First-principles data

(100) Bi2TeS2 surface (Pnma) | r2SCAN+rVV10 | ionization energy: 5.53 eV
(001) tetragonal thallium fluoride surface (P4/nmm) | r²SCAN | ionization energy: 5.39 eV
LuCuO2 (R-3m), (01-12) surface | r²SCAN | ionization energy: 4.70 eV
YZr2O5Cl (P-3m1), (0001) surface | r2SCAN+rVV10 | ionization energy: 7.63 eV
(110) titanyl nitrate surface (I212121) | r2SCAN+U+rVV10 | ionization energy: 7.96 eV
La5Sc3O12 (P-1), (1-21) surface | r²SCAN | ionization energy: 5.66 eV
(001) vanadium pentoxide surface (Pnma) | r2SCAN+rVV10 | ionization energy: 9.09 eV
(100) PbGe12Si11O48 surface (C2) | r²SCAN | ionization energy: 6.55 eV
(001) LaCeTiO5 surface (P21/m) | r²SCAN | ionization energy: 2.32 eV
(10-14) KTlO2 surface (R-3m) | r²SCAN | ionization energy: 4.58 eV
(001) cesium tellurate surface (Pnma) | r²SCAN | ionization energy: 5.80 eV
(103) lanthanum oxytelluride surface (I4/mmm) | r²SCAN | ionization energy: 3.63 eV
(110) Cu3TaSe2S2 surface (Cmm2) | r²SCAN | ionization energy: 4.73 eV
(110) chalcopyrite MgSnP2 surface | r2SCAN+rVV10 | ionization energy: 5.69 eV
CsMoReO7 (Cc), (010) surface | r2SCAN+U+rVV10 | ionization energy: 6.18 eV
T2-MgAl2C2 (P-3m1), (0001) surface | r2SCAN+rVV10 | ionization energy: 4.05 eV
Na2CaCl4 (Pbam), (010) surface | r²SCAN | ionization energy: 7.49 eV
(100) BaSc2Te4 surface (Pnma) | r²SCAN | ionization energy: 4.23 eV
(001) Sr2Si3O8 surface (P21/c) | r²SCAN | ionization energy: 4.96 eV
(001) W3Te2Se4 surface (Cmcm) | r2SCAN+rVV10 | ionization energy: 5.10 eV
Ba2GaGeN (P21/m), (100) surface | r2SCAN+rVV10 | ionization energy: 1.80 eV
CaSi2Se5 (Cmce), (001) surface | r²SCAN | ionization energy: 6.09 eV
(001) Li2C5O5·2H2O surface (C2/c) | r2SCAN+rVV10 | ionization energy: 6.17 eV
(100) CuCoO2 surface (C2/m) | r2SCAN+U | ionization energy: 5.32 eV